Computed values

SCAN run on monoclinic Al1 Au2 Ca2 Ga3 (Cm) (remark: doubtful: it includes the strain energy of another functional's geometry) finished: formation energy = -0.75 eV/atom
DFT-PBEsol run on rhombohedral Ni3 Pt1 Sr2 (R-3m) finished: formation energy = -0.24 eV/atom
DFT-PBEsol run on tetragonal Cu1 Pd1 Sn1 (P4/nmm) finished: formation energy = -0.27 eV/atom
DFT (r2SCAN) run on Cs4Pb2Cl4IBr3 (Amm2) finished: formation energy = -1.81 eV/atom
DFT-PBEsol run on orthorhombic Ag3 Au4 (Immm) finished: formation energy = -0.06 eV/atom
hybrid DFT (HSE06) run on BaNiCu2 (R3m) (remark: doubtful: it includes the strain energy of another functional's geometry) finished: formation energy = 0.00 eV/atom
OFR2 run on hexagonal Al1 Ni3 U2 (P6_3/mmc) (remark: doubtful: it includes the strain energy of another functional's geometry) finished: formation energy = -0.32 eV/atom
MACE-MPA-0 (machine-learned potential) run on rhombohedral N1 Sc1 Ti2 (R-3m) finished: formation energy = -0.92 eV/atom
MS0 run on Be2SnSiP4 (I-4) (remark: doubtful: it includes the strain energy of another functional's geometry) finished: formation energy = -0.38 eV/atom
DFT (LDA) run on cubic Al1 Ca2 Nb1 O6 (Fm-3m) finished: formation energy = -3.36 eV/atom
DFT-PBEsol run on cubic Ca1 Fe1 H6 Sr1 (F-43m) finished: formation energy = -0.59 eV/atom
DFT-PBEsol run on Co6InO8 (Fm-3m) finished: formation energy = -0.96 eV/atom